Within r2SCAN, a (110)-oriented HfZr₂N₃ surface [No. 139] (slab thickness = 9.1 Å) (remark: doubtful: it includes the strain energy of another functional's geometry) is found to have a surface formation energy of 1.6 J m-2.
The (10-10) surface of wurtzite AlP [P63mc] (6.7 Å film) was studied in PBEsol, where its surface formation energy equals 0.9 J m-2.
a (110)-oriented Hf₃AlN surface [No. 63] (slab thickness = 6.3 Å) was studied in RPBE (remark: doubtful: it includes the strain energy of another functional's geometry), where its surface formation energy equals 2.1 J m-2.
Within PBE+D3(BJ), the (10-10) surface plane of cadmoselite (CdSe) (slab thickness = 11.2 Å) (remark: doubtful: it includes the strain energy of another functional's geometry) is found to have a surface formation energy of 0.5 J m-2.
Within PET-MAD-S 1.6 (machine-learned potential), the (110) surface of Hf2TaNbC4 [P4/mmm] (9.1 Å film) is found to have a surface formation energy of 1.6 J m-2.
Within PBEsol, a (110)-oriented rocksalt YN surface [No. 225] (slab thickness = 5.2 Å) (remark: doubtful: it includes the strain energy of another functional's geometry) is found to have a surface formation energy of 2.7 J m-2.
Within PBEsol, the (10-10) surface of Ti3CN2 [P-3m1] (5.2 Å film) is found to have a surface formation energy of 3.4 J m-2.
a (100)-oriented 2H Cu₃Al martensite surface (slab thickness = 6.4 Å) was studied in EAM (force field), where its surface formation energy equals 1.4 J m-2.